* triclinic C2H6K3O8P in No. 2, (010) surface, O-terminated, with K beneath, from the bulk band edges: HSE06 hybrid DFT ionization potential (IP) 7.23 eV
* triclinic Ag2F5 in No. 2, (1-10) surface, Ag-terminated, with 2 F beneath, from the bulk band edges: HSE06 hybrid DFT ionization potential (IP) 9.17 eV